First-principles data

1. Ta2Au2C (R-3m, #166): r²SCAN+SOC average DOS within approximately ±0.2 eV of the Fermi level 0.399 states/eV per atom
2. CdZnSe2 (P3m1, #156): PBEsol+D3(BJ) frequency of the lowest Γ-point optical mode (negative values denote imaginary frequencies) 36.69 cm^-1
3. CSe2 (P-3m1, #164): r²SCAN+rVV10 ρ 5.591 g cm⁻³, average distance from each atom to its closest neighbor 2.252 Å, cell length a 3.088 Å, cell parameter along the c axis 6.111 Å, minimum pair distance r_min around C sites 2.252 Å
4. PbCd2STe2 (Imm2, #44), +1.5% (001) biaxial strain: DD-PBE0 theoretical minimum direct band gap 1.829 eV
5. GdAlH6 (R-3m, #166), in the PrAlH6 lattice: WC maximum site-projected spin moment 6.920 Bohr magnetons
6. HfZrN2 (C2/m, #12): AM05 (remark: doubtful: it includes the strain energy of another functional's geometry) heat of formation -1.85 eV atom⁻¹
7. BaLuCuFeO5 (P4mm, #99), -0.75% strain applied along the [110] axis: PBEsol (remark: not the ground state) magnetic moment 0.48 μ_B/atom
8. KNbO3 (Amm2), at 5 GPa: r²SCAN theoretical minimum direct band gap 3.157 eV